Simulation summary

formula & case & functional & remark & result \\
\hline
bond scission of adsorbed MoHCl3 that gives MoCl3* and H* on molybdenum (110) & - & optB88-vdW//rev-vdW-DF2 & this method puts whole depositions too far uphill & reaction energy (each species adsorbed separately) 0.51 eV \\
bare (0001) face of ruthenium & reaction Hacac → C5H7O2* + H* (by C-H scission; Hacac = acetylacetone (enol)), slab cell with a surface area of 1.01 nm² & RPBE//r2SCAN+rVV10 & not checked against measurements & reaction energy (from the separated reactants to the adsorbed products, with the surface annealed) -0.27 eV \\
clean GaAs(110) slab & etch step Cl2(g) → Cl (on 1 As) + Cl (on 1 Ga) (Cl2 breaking its Cl-Cl bond), A = 1.35 nm² per surface cell & rev-vdW-DF2//r2SCAN+rVV10 & not checked against measurements & reaction energy (from the separated reactants to the product) -2.66 eV \\
reaction [CH3][N]1[Si]2[N]([CH3])[C]12[CH3]* → cyclo[C(CH3)N(CH3)SiN(CH3)]* on Ir(111) & - & RPBE//rev-vdW-DF2 & not checked against measurements & reaction energy (each species adsorbed separately) 1.43 eV \\